Task: estimate the r2SCAN+rVV10 result for a Pca2_1 HfO<sub>2</sub> (110) slab in vacuum (8 cation layers) (polar axis c, with 2 × (O replaced by 2 F) on each face per 36 Å² cell) (remark: not checked against measurements; the k-mesh can miss a band edge).
Answer: bulk-referenced electron affinity (average of the two surfaces) 4.72 eV

Q: What does r2SCAN+rVV10//rev-vdW-DF2 give for atomic hydrogen adsorbed on ruthenium (0001) with NH preadsorbed at 5.9 per nm² (1.02 nm² cell) (remark: the same calculation in rev-vdW-DF2 missed its lab check on clean surfaces)?
A: The ΔE<sub>f</sub> (vs. H<sub>2</sub>(g)) is -0.60 eV and the adsorption energy relative to that on the clean surface (positive = destabilized) is 0.13 eV.

Q: What does r2SCAN on r2SCAN+rVV10 geometries give for a surface Cu atom (bonded to 9 Cu, and to Hf of the adsorbate; 0.2 Å below the adsorbate-free surface's top heavy atom) beside intact adsorbed HfCl4 on uncovered (111) face of copper (coverage 1.14 per nm²)?
A: The Cu Bader charge (ground state) is -0.39 e and the final-state partial charge on Cu from Bader analysis, including the charge of the core hole is 0.07 e.

Q: What does r2SCAN+rVV10 on r2SCAN geometries give for amorphous Ta<sub>2</sub>O<sub>5</sub> with one added Mo atom (charge +4, Fermi level at mid-gap, mean over cells' lowest sites) (remark: not checked against measurements; a learned potential made the glass)?
A: The insertion energy relative to bulk Mo is -1.79 eV and the solution energy relative to a free molybdenum atom is -7.78 eV.

Q: What does HSE06 on r2SCAN geometries give for a Zn atom (bonded to 4 O at 1.96 to 2.14 Å) in reduced-density amorphous InGaZnO<sub>4</sub> (ρ = 5.24 g cm⁻³) (defect-free, quenched sample 5) (remark: such values missed their lab check; a learned potential made the glass)?
A: The C_Q (e²qQ/h) of ⁶⁷Zn is 18.8 MHz.

Q: What does scalar-relativistic LDA give for an isolated neutral Al–Xe atom pair (lowest electronic state found, classical scattering by the repulsive part of the potential, by centre-of-mass energy) (remark: not checked against measurements)?
A: The σ<sub>m</sub> at 100 eV is 4.43 Å², the σ<sub>m</sub> at 300 eV is 2.47 Å², the σ<sub>m</sub> at 1000 eV is 1.23 Å² and the σ<sub>m</sub> at 3000 eV is 0.579 Å².

Q: What does optB88-vdW//rev-vdW-DF2 give for the reaction Ir(CH3C(O)CHC(CH2)O)(acac)* → Ir(acac)* + CH3C(O)CHC(CH2)O* on Al/Ir-terminated IrAl(110) (acac: acetylacetonate) (remark: the same calculation in rev-vdW-DF2 missed its lab check; the barrier may be far too high, as the path may not begin at the reactant's lowest pose; DFT didn't follow the whole path)?
A: The E<sub>TS</sub> − E<sub>IS</sub>, with the adsorbed reactant as initial state is 1.57 eV.

Q: What does HSE06 ΔSCF on r2SCAN+rVV10 geometries give for a Cl atom (bonded to Al) of intact adsorbed AlMe2Cl on CH<sub>3</sub>-terminated amorphous SiO<sub>2</sub> (4.1 Si-CH<sub>3</sub> nm⁻²) (coverage 0.69 per nm²) (remark: not checked against measurements; one small patch, and a learned potential made the glass)?
A: The core-level Cl 2p3/2 binding-energy shift (relative to Cl bonded to Al in gaseous AlMe2Cl) is -2.09 eV.

Task: estimate the r2SCAN+rVV10 result for a surface Ti atom (bonded to 5 N, and to N of the adsorbate; 0.2 Å below the adsorbate-free surface's top heavy atom) beside reacted trisilylamine (rearranged) on clean TiN(100) (coverage 0.86 per nm²) (remark: other products may be lower).
Answer: shortest Ti–N bond length 2.00 Å, longest Ti–N bond length 2.30 Å and length of the Ti-N bond to the adsorbed species 2.21 Å

Task: estimate the DLPNO-CCSD(T)/CBS//B3LYP-D4 plus ωB97M-V/SMD solvation with no outer waters result for [Zn(H<sub>2</sub>O)<sub>6</sub>]²⁺ + NCS⁻ = [Zn(NCS)(H<sub>2</sub>O)<sub>5</sub>]⁺ + H<sub>2</sub>O (aqueous) (ligand, in any protonation state: thiocyanate) (remark: the same calculation in ωB97M-V/SMD missed its lab check; the method's mean absolute error on like measurements is 9.5 log units).
Answer: decadic logarithm of the complexation constant at 25 °C 4.8

Task: estimate the harmonic transition-state theory on RPBE//rev-vdW-DF2 result for the dissociation of adsorbed SiCl<sub>3</sub>N(CH<sub>3</sub>)<sub>2</sub> into adsorbed N(CH<sub>3</sub>)<sub>2</sub> and SiCl<sub>3</sub> on the Si-terminated Mo<sub>5</sub>Si<sub>3</sub>(110) surface (remark: only an estimate, as no saddle converged; further bonds break past the saddle).
Answer: log10(k<sub>rev</sub>/s⁻¹) at 300 °C, per site at unit coverages -1.9 and log10 of the reaction probability per incident gas molecule at 300 °C -18.7

Task: estimate the DFT-r2SCAN result for Ga on Zn's site at the coherent twin boundary on (111) in ZnSe [F-43m] (a rotation twin, charge +1) (remark: not checked against measurements).
Answer: dopant segregation energy at the site closest to the fault plane, taken from the side of the polar fault with the lower dopant energy, negative values meaning segregation is favored 0.006 eV and dopant segregation energy at the most favorable site near the fault, taken from the side of the polar fault with the lower dopant energy, negative values meaning segregation is favored -0.003 eV